First-principles data

With PBE, we obtain for a freestanding sheet of HfMoSe2Te2 a magnetization M of 0.05 μ_B/atom.